formula, space group, theory, result
Ir2CuPtAl4, C222, GGA-PBEsol, density of states within about 0.4 eV of the Fermi level 0.317 states/eV per atom; shear modulus (Hill average) 93.61 GPa; Young's modulus (Hill average) 243.3 GPa; highest zone-centre vibration of the computed cell 477.6 cm⁻¹; energy of mixing from IrCuAl2 and IrPtAl2 in the Cmme structure -28.04 meV/atom; Poisson's ratio (Hill average) 0.299
Ca3MgCdAl, I4/mmm, mBEEF, density of states within about 0.4 eV of the Fermi level 0.591 states/eV per atom
CaAgCuSi2, F222, DFT-LDA, density of states within about 0.4 eV of the Fermi level 0.312 states/eV per atom
V2MoP3, R32, DFT-LDA, density of states within about 0.4 eV of the Fermi level 0.475 states/eV per atom; energy of mixing from MoP and VP in the P-6m2 structure -11.29 meV/atom